Computed values

Crystal, Symmetry, Method, Bulk modulus [GPa]
monoclinic PtAg₃, No. 12, EAM (force field), 139
trigonal In₆PAs₄Sb, No. 156, PET-OMAD-S (machine-learned potential), 51
trigonal Ca₂GeS₃, No. 164, GGA-PBEsol, 65
tetragonal CaMgAu₂, No. 123, PET-MAD-S 1.6 (machine-learned potential), 65
tetragonal TaNb₂Ga, No. 123, HSE, 186
cubic Rb₂HgZnF₆, No. 225, PET-MAD-S 1.6 (machine-learned potential), 69
trigonal NbVW, No. 164, PET-MAD-S 1.6 (machine-learned potential), 167
orthorhombic Mg₃Hf₃Cu₃Zn₂In, No. 44, PET-MAD-S 1.6 (machine-learned potential), 101
monoclinic TaW₂Ru, No. 12, SevenNet-l3i5 (machine-learned potential), 275
TiNbCo4Al2, Pmm2, SevenNet-l3i5 (machine-learned potential), 184
rhombohedral Sc₂SbTe, No. 160, PET-OMat-S (machine-learned potential), 62
tetragonal YAgS₂, No. 113, HSE12s, 70
trigonal PtNiSi, No. 156, GGA-PBEsol, 188
monoclinic La₂Al₂Se₃S, No. 6, GGA-PBEsol, 65
PtRh2Zn, Cmmm, r²SCAN, 235
monoclinic ScNbO₄, No. 15, GGA-PBEsol, 163
hexagonal KCaScF₆, No. 174, PET-MAD-S 1.6 (machine-learned potential), 92
BaSrPd2Ge6, Amm2, r²SCAN, 77
cubic Ta₃Pt, No. 223, HISS, 253
Ba2AgCuP2, P-6m2, PET-OMat-S (machine-learned potential), 53
monoclinic Na₂La₂Se₃S, No. 8, GGA-PBEsol, 37
monoclinic Sr₂Al₂O₅, No. 12, GGA-PBEsol, 116
trigonal Fe₂CoIr₆, No. 162, GGA-PBEsol, 312
tetragonal Cs₂Rb₂OAt₂, No. 139, PET-MAD-S 1.6+D3(BJ) (machine-learned potential), 10